First-principles data

- InGaZnO4 (amorphous), Ga atom (bonded to 4 O at 1.81 to 1.88 Å), undefected host, quenched structure no. 8: DFT (r2SCAN) (remark: such values missed their lab check; a learned potential made the glass) C_Q(⁷¹Ga) -14.3 MHz, quadrupolar asymmetry parameter η_Q 0.26